Simulation summary

clean a-Al2O3 slab, Cl atom (bonded to B, and to Al of the surface; one of 2 alike) of intact adsorbed BCl3, coverage 0.90 per nm² / r2SCAN on r2SCAN+rVV10 geometries (remark: one small patch, and a learned potential made the glass; at best metastable, as a reacted form is lower; a bond of the surface opens) / Bader atomic charge q(Cl) in the electronic ground state -0.73 e / q_Bader(Cl) with the core hole (hole charge included) 0.00 e / Bader electrons gained by the adsorbate upon core-hole creation (overestimates the charge transfer) 0.16 / range of initial-state Cl 2p3/2 core-level shifts among like atoms (max − min) 0.27 eV